Calculated properties

r2SCAN meta-GGA gives orthorhombic Ti₂CoNiGe₂ [Pmc2₁] a formation energy of -0.63 eV per atom.
DFT-LDA predicts that monoclinic ZrTiTeSe₂S [P2/m] (remark: doubtful: it includes the strain energy of another functional's geometry) has a formation energy of -1.18 eV per atom.
DFT-LDA gives monoclinic Ba₃NF₃ [P2₁/m] (remark: doubtful: it includes the strain energy of another functional's geometry) a formation energy of -3.06 eV per atom.
r2SCAN meta-GGA gives tetragonal Ag₂CdSiS₄ [I4̄2m] a formation energy of -0.58 eV per atom.
PET-OMAD-S (machine-learned potential) gives tetragonal TiIn₃ [I4/mmm] a formation energy of -0.11 eV per atom.
DFT (PBEsol) predicts that trigonal Ru₃CuAl₂ [P3̄m1] has a formation energy of -0.26 eV per atom.
r2SCAN+D3(BJ) predicts that monoclinic Zr₂Sn₃PtSe₆Te₆ [Cm] has a formation energy of -0.61 eV per atom.
r2SCAN meta-GGA predicts that monoclinic In₅GaP₄Sb₂ [Cm] has a formation energy of -0.28 eV per atom.